First-principles data

formula	space group	system	method	remark	a_iso(¹¹B) [MHz]	b(¹¹B) (A∥ = a + 2b) [MHz]
h-BN	P6₃/mmc	defect pair of Mg replacing B and interstitial H, at the measured lattice, charge +1, spin 1/2, about C1 symmetry, nucleus: B with 3 N at 1.44 Å, 1.44 Å from the atom with the most spin	r2SCAN on HSE06 geometries	in a test radical the isotropic part was over 25% off the all-electron value	-19.6	2.88